Computed values

HSE06 run on RbAuSeS2 [C2/c] finished: calculated minimum direct band gap = 2.747 eV
r²SCAN run on TlInTiF6 [Cm] finished: calculated minimum direct band gap = 2.730 eV
N12 run on Mg₂C₃(010) [C2/m, No. 12], 9.3 Å film finished: calculated minimum direct band gap = 1.876 eV
LDA run on Al5P2Sb3 [R3m], (11-20) surface, 4.2 Å film finished: calculated minimum direct band gap = 1.856 eV